Calculated properties

ArFeF$_4$ (P2$_1$/c, no. 14) by HSE06 → theoretical band gap 2.71 eV
Tl$_2$NbVBr$_6$ (P2$_1$/m, no. 11) by r2SCAN+U+rVV10 → theoretical band gap 1.44 eV